Calculated properties

1. orthorhombic AlMnRbF6 in Imma, No. 74: r2SCAN+U cell volume per atom 14.6 A^3/atom
2. monoclinic CoNa4O4F in C2/m, No. 12: r²SCAN net magnetic moment μ 0.00 μB/atom
3. rhombohedral Ca3Li2 in R-3m, No. 166: r2SCAN+rVV10 net magnetic moment μ 0.00 μB/atom
4. Tl2NiF6 in Fm-3m: r²SCAN net magnetic moment μ 0.00 μB/atom
5. tetragonal FeMn2Cl6 in P42/mnm, No. 136, transition: Néel: r2SCAN+U fit to orders Curie–Weiss temperature Θ_CW from exchange parameters fitted to magnetic orderings -119 K, magnon bandwidth from energy mapping 16 meV, magnon speed from a fit to the energies of magnetic configurations 5.7 km/s
6. orthorhombic Mn2MgGe in Cmcm, No. 63: r²SCAN density ρ 5.45 g/cm³, decomposition energy ΔE_d (compound minus competing phases) 125 meV per atom, E_coh per atom 3.11 eV/atom, N(E_F) 0.41 per eV per atom
7. hexagonal Tc3CsTe3 in P63/m, No. 176: PBEsol density ρ 6.93 g/cm³, N(E_F) 0.80 per eV per atom
8. trigonal NbCrI6 in P-31m, No. 162: r2SCAN+rVV10 largest atomic magnetic moment 3.29 Bohr magnetons, J_s 0.20 T, magnetic energy difference ΔE = E_other − E_FM (lowest-energy other order) 17 meV per magnetic atom